DFT results

DFT-PBEsol predicts that the As_Ge-Si_Ge complex in germanium (Ge) (experimental lattice constants, q = +1, C_3v point group) has a mean Si–Ge distance over 3 neighbors of the defect Si atom in a 64-site cell with one k-point of 2.413 Å.